* CsLi$_2$I$_3$ (space group Cmcm): r²SCAN+rVV10 Cs 5p orbital occupancy per atom 6.0, mean energy of the filled cesium 5p states measured from the valence band edge -7.26 eV, I 5p orbital occupancy per atom 5.7, mean energy of the filled iodine 5p states measured from the valence band edge -1.04 eV
* C$_{18}$H$_{18}$N$_2$O (space group P$\bar{1}$): r²SCAN+rVV10 C 2p orbital occupancy per atom 2.8, mean energy of the filled carbon 2p states measured from the valence band edge -5.46 eV, H 1s orbital occupancy per atom 0.7, mean energy of the filled hydrogen 1s states measured from the valence band edge -6.01 eV, O 2p orbital occupancy per atom 4.1, mean energy of the filled oxygen 2p states measured from the valence band edge -5.25 eV
* BiOF (space group P2$_1$/c): r2SCAN Bi 6s orbital occupancy per atom 1.8, mean energy of the filled bismuth 6s states measured from the valence band edge -7.76 eV, Bi 6p orbital occupancy per atom 1.2, mean energy of the filled bismuth 6p states measured from the valence band edge -3.54 eV, O 2p orbital occupancy per atom 5.0, mean energy of the filled oxygen 2p states measured from the valence band edge -2.20 eV
* Zr$_3$GaN (space group Cmcm): r2SCAN Zr 4d orbital occupancy per atom 2.8, DOS-weighted average of E − E$_F$ over occupied Zr 4d states -2.07 eV, Ga 4s orbital occupancy per atom 1.2, DOS-weighted average of E − E$_F$ over occupied Ga 4s states -6.59 eV, Ga 4p orbital occupancy per atom 2.5, DOS-weighted average of E − E$_F$ over occupied Ga 4p states -2.04 eV
* ordered Mg$_{0.25}$Zn$_{0.75}$Ag (space group P4/mmm): r2SCAN Ag 4d orbital occupancy per atom 9.9, DOS-weighted average of E − E$_F$ over occupied Ag 4d states -5.42 eV, Zn 3d orbital occupancy per atom 10, DOS-weighted average of E − E$_F$ over occupied Zn 3d states -7.78 eV
* MgIn$_3$Ga$_3$ (space group R$\bar{3}$): r2SCAN In 5s orbital occupancy per atom 1.2, DOS-weighted average of E − E$_F$ over occupied In 5s states -4.82 eV, In 5p orbital occupancy per atom 1.9, DOS-weighted average of E − E$_F$ over occupied In 5p states -3.81 eV, Ga 4s orbital occupancy per atom 1.4, DOS-weighted average of E − E$_F$ over occupied Ga 4s states -5.19 eV
* Eu$_2$Sc$_2$Ge$_2$O (space group I4/mmm): r2SCAN Ge 4s orbital occupancy per atom 1.3, DOS-weighted average of E − E$_F$ over occupied Ge 4s states -8.35 eV, Ge 4p orbital occupancy per atom 3.3, DOS-weighted average of E − E$_F$ over occupied Ge 4p states -2.01 eV, O 2p orbital occupancy per atom 4.9, DOS-weighted average of E − E$_F$ over occupied O 2p states -6.19 eV
* BiHP$_4$O$_{12}$ (space group P$\bar{1}$): r2SCAN Bi 6s orbital occupancy per atom 1.9, mean energy of the filled bismuth 6s states measured from the valence band edge -7.11 eV, Bi 6p orbital occupancy per atom 1.1, mean energy of the filled bismuth 6p states measured from the valence band edge -4.70 eV, H 1s orbital occupancy per atom 0.4, mean energy of the filled hydrogen 1s states measured from the valence band edge -7.84 eV